Calculated properties

the study of a defect in DD-RSH-CAM (with r2SCAN+rVV10's lattice and size correction) predicts that the Ge_Cd defect in Ag₂CdSnTe₃S (Cm) has a defect's donor level by DD-RSH-CAM, below the conduction-band bottom of 0.68 eV and a defect's deepest level by DD-RSH-CAM, from the nearer band edge of 0.24 eV.

the study of a defect in DD-RSH-CAM (on r2SCAN's structures) gives the Mnᵢ defect in ordered Ga₀.₅Al₀.₅P (P4̄m2) a defect's donor level by DD-RSH-CAM, below the conduction-band bottom of 0.10 eV and a defect's deepest level by DD-RSH-CAM, from the nearer band edge of 0.52 eV.

the study of a defect in DD-RSH-CAM (with r2SCAN+rVV10's lattice and size correction) gives the Cᵢ defect in Ag₃InGa₂Se₆ (I4̄) a defect's donor level by DD-RSH-CAM, below the conduction-band bottom of 1.19 eV and a defect's deepest level by DD-RSH-CAM, from the nearer band edge of 0.58 eV.

the study of a defect in DD-RSH-CAM (with r2SCAN+rVV10's lattice and size correction) gives the Clᵢ defect in Cd₃BeTe₄ (P4̄3m) a defect's donor level by DD-RSH-CAM, below the conduction-band bottom of 1.80 eV, a defect's acceptor level by DD-RSH-CAM, above the valence-band top of 0.63 eV and a defect's deepest level by DD-RSH-CAM, from the nearer band edge of 0.63 eV.